DFT results

| crystal | space group | system | functional | average DOS within approximately ±0.4 eV of the Fermi level [states/eV per atom] | energy of the pair relative to the two isolated defects [eV] |
|---|---|---|---|---|---|
| As2CaSb2Sr7 | Immm | dopants close together | DFT-PBEsol | 0.536 | -0.019 |